Simulation summary

Calculations on a surface Si atom (bonded to 3 Si, and to N of the adsorbate; 0.4 Å below the adsorbate-free surface's top heavy atom) beside intact adsorbed tBuNH2 on unpassivated silicon (100) in the p(2×2) tilted-dimer structure (surface concentration Γ = 0.85 nm⁻²) with r²SCAN+rVV10 yield a shortest bond length Si-Si of 2.36 Å, a longest bond length Si-Si of 2.43 Å and a bond length Si-N (to the adsorbate) of 1.95 Å.
Calculations on an F atom (bonded to Ti; accepting an H bond from O; one of 4 alike) of intact adsorbed TiF4 on (101) face of alpha-cristobalite SiO<sub>2</sub> carrying 4.9 hydroxyls per square nanometre as single silanols (surface concentration Γ = 0.61 nm⁻²) with r²SCAN ΔSCF on r²SCAN+rVV10 geometries (remark: not checked against measurements) yield a core-level F 1s binding-energy shift (relative to F bonded to Ti in gaseous TiF4) of -1.89 eV, an initial-state part of the F 1s shift (relative to F bonded to Ti in gaseous TiF4) of -0.93 eV and a final-state (screening) part of the F 1s shift (relative to F bonded to Ti in gaseous TiF4) of -0.96 eV.
Calculations on a C atom (in C4H12N, which has no bond to the surface; bonded to 2 H, N and C) of reacted BuNH2 (turned into C4H12N (with H from the slab, with no bond to the surface)) on TiN(111) slab capped by a complete O plane in place of the next N plane, with one O–H bond per three capping O atoms (surface concentration Γ = 1.08 nm⁻²) with r²SCAN ΔSCF on r²SCAN+rVV10 geometries (remark: not checked against measurements; an idealized termination; other products may be lower) yield an initial-state part of the C 1s shift (relative to C bonded to 2 H, N and C in gaseous BuNH2, after adding the adsorbate-free surface's work function) of 1.95 eV.
Calculations on an In atom (bonded to 5 O; 3.67 Å from the defect) at an O vacancy (charge +2; the missing O was bonded to 4 In; nearest metals In at 2.2 Å, In at 2.5 Å, In at 2.9 Å, In at 3.0 Å and In at 3.6 Å) in a-In<sub>2</sub>O<sub>3</sub> with r²SCAN (remark: not checked against measurements; a learned potential made the glass; without the cell's charged background, about 0.2 eV higher per unit of positive charge; with the core hole its sign may differ) yield an initial-state In 1s binding-energy shift (relative to its element's mean in the defect-free film) of 0.18 eV and an initial-state In 1s binding-energy shift (relative to the same atom without the defect) of 0.05 eV.
Calculations on Mn substituting for Cu at the unstable stacking fault for 1/6[11-2] slip on (111) in Cu (copper) (Fm-3m) with r²SCAN yield a magnetic moment of Mn (on the site nearest the fault plane) of 3.90 μB and a magnetic moment of Mn (far from the fault) of 3.86 μB.
Calculations on the gas-phase reaction Fe(nacnac)2 → Fe(nacnac) + nacnac (nacnac: N,N'-dimethyl-2,4-pentanediiminato) with a collision-limit estimate on ωB97M(2)//PBE0-D3(BJ) (remark: not checked against measurements; a ground state's spin is unsure) yield a log10 of an upper bound on the high-pressure rate constant in s⁻¹ (200 °C) of -27.1, a log10 of an upper bound on the high-pressure rate constant in s⁻¹ (300 °C) of -18.7 and a log10 of an upper bound on the high-pressure rate constant in s⁻¹ (400 °C) of -12.7.
Calculations on adsorbed O atom on C-precovered Ru(0001), C precoverage 3.9 × 10¹⁴ cm⁻² (A = 1.02 nm²) with RPBE//rev-vdW-DF2 (remark: the same calculation in rev-vdW-DF2 missed its lab check on clean surfaces; the layer rearranges into a higher form than its reference, and a lower one may exist; the search may have missed a lower arrangement of the layer) yield a formation energy (against H2O(g) and H2(g)) of 0.51 eV and a change in adsorption energy from the clean surface (positive if weaker) of 0.69 eV.
With non-spin-polarized r²SCAN+rVV10//rev-vdW-DF2, we obtain for SiH<sub>2</sub>Br(ads) → SiHBr(ads) + H(ads) on TiSi(210) (remark: the same calculation in rev-vdW-DF2 missed its lab check; these minima needn't be the lowest) a forward barrier from the local minimum just before the transition state of 0.242 eV and a reverse barrier from the local minimum just after the transition state of 0.133 eV.